Within hybrid DFT (HSE06), W substituting for Ti in Zr3Ti2Sb3 in P63/mcm (1 in 8) (remark: doubtful: it includes the strain energy of another functional's geometry) is found to have a substitution energy E_sub of 2.14 eV.
Within DFT (LDA), a Bi dopant on a Ti site in cubic TiAl₃ (1 in 8) is found to have a substitution energy E_sub of 4.54 eV.
Within DFT (r2SCAN), P substituting for Bi in BaLaNiBiO6 in Cm (1 in 4) (remark: doubtful: the cells may be in different spin or electronic states, so their differences needn't come from the stated change) is found to have a substitution energy E_sub of -5.15 eV.
Within hybrid DFT (HSE06), a Hf dopant on a Zr site (next to 2 In and 10 Zr) in hexagonal Zr₅In in P-62m, no. 189 (1 in 30) is found to have a substitution energy E_sub of 0.07 eV.
A Hf dopant on a Zr site in orthorhombic ZrI₂Cl in Ama2, no. 40 (1 in 8) was studied in r2SCAN+SOC (remark: doubtful: it includes the strain energy of another functional's geometry), where its substitution energy E_sub equals 0.37 eV.
Within DFT (PBEsol), an Ir dopant on a Co site in tetragonal CoNi₂Zn in I4/mmm, no. 139 (1 in 8) is found to have a substitution energy E_sub of 0.09 eV.
Within SOGGA, a Bi dopant on a S site (site 1 of 4) in monoclinic ordered Cd₀.₅Hg₀.₅S₀.₅Se₀.₅ in Cm, no. 8 (1 in 8) (remark: doubtful: it includes the strain energy of another functional's geometry) is found to have a substitution energy E_sub of 1.99 eV.
Within hybrid DFT (HSE06), an Ag dopant on an Au site (next to 9 Au and 1 In) in tetragonal Au₅In in P4/mmm, no. 123 (1 in 20) is found to have a substitution energy E_sub of -0.09 eV.
Within MACE-MPA-0+D3(BJ) (machine-learned potential), a N dopant on an O site (site 4 of 4) in squaric acid (C₂HO₂) (1 in 16) (remark: doubtful: it relaxed to a cell whose proportions differ from the given one's by over 8%) is found to have a substitution energy E_sub of 2.85 eV.
Within PET-MAD-S 1.6 (machine-learned potential), a substitutional Sc dopant in cubic Mo in Im-3m, no. 229 (1 in 32) is found to have a substitution energy E_sub of -0.29 eV.
A Na dopant on a Sr site in tetragonal SrCa₂Cu₂ in P4/mbm, no. 127 (1 in 6) was studied in PET-OMat-S (machine-learned potential), where its substitution energy E_sub equals 0.10 eV.
Ga substituting for Ge (site 1 of 2) in Hf3Ge3N8 in C2 (1 in 6) was studied in PET-OMat-S (machine-learned potential), where its substitution energy E_sub equals -0.06 eV.
Within r2SCAN+rVV10, a Pt dopant on a Pd site (site 1 of 4) in trigonal Pd₁₃Al₉ in P-3m1, no. 164 (1 in 26) is found to have a substitution energy E_sub of -0.08 eV.
Within rVV10, a Ta dopant on a Hf site (next to 6 Te) in trigonal Hf₂ZrSeTe₅ in P3m1, no. 156 (1 in 8) is found to have a substitution energy E_sub of 1.67 eV.
Within SevenNet-l3i5+D3(BJ) (machine-learned potential), a Bi dopant on a Hg site in monoclinic MgHgZnS₃ in C2, no. 5 (1 in 5) is found to have a substitution energy E_sub of 0.49 eV.
Within hybrid DFT (HSE06), Zn substituting for Tl in TlTe in C2/c (1 in 16) (remark: doubtful: it includes the strain energy of another functional's geometry) is found to have a substitution energy E_sub of -0.16 eV.
Within DFT (PBEsol), a Zn dopant on a Co site (next to 8 Co and 4 Rh) in tetragonal Rh₄Co₅ in I4/mmm, no. 139 (1 in 15) is found to have a substitution energy E_sub of -0.31 eV.
Within DFT (LDA), a Fe dopant on a Pd site in CsCl-type PdIn (1 in 16) (remark: doubtful: it includes the strain energy of another functional's geometry) is found to have a substitution energy E_sub of 1.77 eV.
Within DFT (PBEsol), Hf substituting for Sr in SrPdZnGa in R3m (1 in 8) is found to have a substitution energy E_sub of 1.55 eV.
Within MACE-MPA-0 (machine-learned potential), N substituting for S (site 2 of 7) in Hf2Nb2S7Te in Cm (1 in 14) (remark: doubtful: it includes the strain energy of another functional's geometry) is found to have a substitution energy E_sub of 0.49 eV.
Within hybrid DFT (HSE06), a Zr dopant on a Hf site (site 2 of 2) in hexagonal SrHf₃As₄ in P6₃/mmc, no. 194 (1 in 18) (remark: doubtful: it includes the strain energy of another functional's geometry) is found to have a substitution energy E_sub of -0.32 eV.
Within rVV10, an Al dopant on a Ti site (site 2 of 2) in hexagonal ZnPbTi₄N₂ in P-6m2, no. 187 (1 in 16) is found to have a substitution energy E_sub of 2.09 eV.
Ga substituting for Si in SnGe3Si2N8 in R-3m (1 in 4) was studied in DFT (r2SCAN), where its substitution energy E_sub equals 2.40 eV.
A Cu dopant on a Rh site in cubic RhPd₇ in Fm-3m, no. 225 (1 in 4) was studied in hybrid DFT (HSE06) (remark: doubtful), where its substitution energy E_sub equals -3.26 eV.
Within r2SCAN+rVV10+SOC, a S dopant on a Te site (site 3 of 4) in monoclinic ordered Hg₀.₄Zn₀.₆Se₀.₂Te₀.₈ in Cm, no. 8 (1 in 12) (remark: doubtful: it includes the strain energy of another functional's geometry) is found to have a substitution energy E_sub of -0.38 eV.
Within DFT (PBEsol), Cl substituting for O in magnetite (Fe3O4) in Fd-3m (1 in 16) (remark: doubtful: the cells may be in different spin or electronic states, so their differences needn't come from the stated change) is found to have a substitution energy E_sub of 3.37 eV.
Within WC, Al substituting for V in AlB2-type VB2 in P6/mmm (1 in 8) (remark: doubtful: it includes the strain energy of another functional's geometry) is found to have a substitution energy E_sub of 2.60 eV.
Within hybrid DFT (HSE06), an Ir dopant on a Ru site in tetragonal MgSc₃Ru₂ in P4/mmm, no. 123 (1 in 8) (remark: doubtful: it includes the strain energy of another functional's geometry) is found to have a substitution energy E_sub of -1.09 eV.
A Cl dopant on a Te site in monoclinic ordered W₀.₇₅Mo₀.₂₅Se₁.₅Te₀.₅ in Cm, no. 8 (1 in 4) was studied in TPSS (remark: doubtful: it includes the strain energy of another functional's geometry), where its substitution energy E_sub equals 0.06 eV.
Within DFT (r2SCAN), a Fe dopant on a Mn site in hexagonal Mn₂IrN in P-6m2, no. 187 (1 in 18) is found to have a substitution energy E_sub of 0.68 eV.
Sr substituting for Ba in BaCaPtAl in R3m (1 in 7) was studied in PET-MAD-S 1.6 (machine-learned potential), where its substitution energy E_sub equals -0.01 eV.
A Zr dopant on an In site in monoclinic In₂Ge₂O₇ (1 in 6) was studied in DFT (LDA) (remark: doubtful: it includes the strain energy of another functional's geometry), where its substitution energy E_sub equals -4.84 eV.